DFT results

With r²SCAN, we obtain for Sr₄AgAu₃ (space group #25) a nearest neighbours (Ag–Au) of 2.90 Å, a nearest neighbours (Au–Au) of 2.97 Å, a nearest neighbours (Sr–Au) of 3.27 Å and a nearest neighbours (Sr–Ag) of 3.31 Å.
Calculations on La₆TcO₁₂ (space group #148) with r²SCAN yield a magnetisation of 0.038 T.
With r²SCAN, we obtain for Pt₃Cu₃In₂ (space group #47) an energy of formation of -0.33 eV per atom.
With r²SCAN, we obtain for Zr₂BiS (space group #160) a states at the Fermi level of 0.59 per eV per atom.
Calculations on Ca₂NiCu₃ (space group #194) with r²SCAN yield a permittivity at 633 nm (ε1) of -8.9 and a permittivity at 633 nm (ε2) of 14.
With r²SCAN, we obtain for Hf₂Ni₃Al₅ (space group #36) an electrons per atom (filled shells, Hf 5d) of 3.2, a band centre from the Fermi level (filled shells, Hf 5d) of -2.47 eV, an electrons per atom (filled shells, Ni 3d) of 8.9, a band centre from the Fermi level (filled shells, Ni 3d) of -2.36 eV, an electrons per atom (filled shells, Al 3p) of 2.3 and a band centre from the Fermi level (filled shells, Al 3p) of -3.49 eV.
With r²SCAN, we obtain for Au₆Zn₁₂Sn (space group #166) a states at the Fermi level of 0.26 per eV per atom.
With r²SCAN+U, we obtain for YFeO₄ (space group #141) a mean Bader basin volume (Y) of 11.8 Å³, a mean Bader basin volume (Fe) of 8.4 Å³ and a mean Bader basin volume (O) of 14.7 Å³.
Calculations on TiNiCu (space group #107) with r²SCAN yield a bulk modulus of 175 GPa.
With r²SCAN, we obtain for La₂Rh₄AuSb₃ (space group #115) a colour CIELAB (L*) of 75, a colour CIELAB (a*) of -3, a colour CIELAB (b*) of 1 and a colour CIELAB (C*) of 3.
With r²SCAN, we obtain for LaIr₄Ga (space group #191) a states at the Fermi level per eV per atom of its element (La 5d) of 0.16, a states at the Fermi level per eV per atom of its element (La 4f) of 0.061, a states at the Fermi level per eV per atom of its element (Ir 5d) of 0.73, a states at the Fermi level per eV per atom of its element (Ga 4s) of 0.035 and a states at the Fermi level per eV per atom of its element (Ga 4p) of 0.14.
Calculations on C₁₂H₁₈N₂S₄ (space group #14) with r²SCAN+rVV10 shifted to the HSE06 gap yield a refractive index at long wavelengths of 1.82, an electronic permittivity of 3.32, a refractive index at 589 nm of 1.86, a birefringence at long wavelengths of 0.273, a birefringence at 589 nm of 0.305 and a Abbe number of 29.
Calculations on CaGeTe2 (space group R-3m) with HSE yield a theoretical least direct gap of 2.08 eV, a theoretical band gap with spin-orbit coupling of 1.86 eV and a theoretical least direct gap with spin-orbit coupling of 1.86 eV.
With r²SCAN, we obtain for RhCu₃ (space group #221) an electrons per atom (filled shells, Rh 4d) of 8.6, a band centre from the Fermi level (filled shells, Rh 4d) of -2.20 eV, an electrons per atom (filled shells, Cu 3d) of 9.7 and a band centre from the Fermi level (filled shells, Cu 3d) of -2.63 eV.
With r²SCAN, we obtain for Pd₂AgSb₂ (space group #12) a nearest neighbours (Pd–Sb) of 2.74 Å and a nearest neighbours (Pd–Ag) of 2.80 Å.
With r²SCAN, we obtain for La₂Fe₂C₃ (space group #12) a nearest neighbours (Fe–C) of 1.85 Å and a nearest neighbours (La–C) of 2.60 Å.